DFT results

formula, symmetry, case, functional, remark, substitution energy [eV]
Si₅C, No. 156, "N-on-C substitution, 1 out of 4", vdW-DF, doubtful: it includes the strain energy of another functional's geometry, -0.8